DFT results

Within r2SCAN+U, As1 F8 Mn1 (space group C2) is found to have a computed least direct gap of 3.11 eV.

Within r2SCAN+rVV10, NaCl-type yttrium phosphide is found to have a density of 4.38 g/cm³, a cohesive energy of 5.83 eV/atom and a states at Fermi level of 0.077 per eV per atom. Measurements on it find a density of 4.388 g/cm³ (X-ray) and a cohesive energy of 1051 kJ/mol (heats of formation).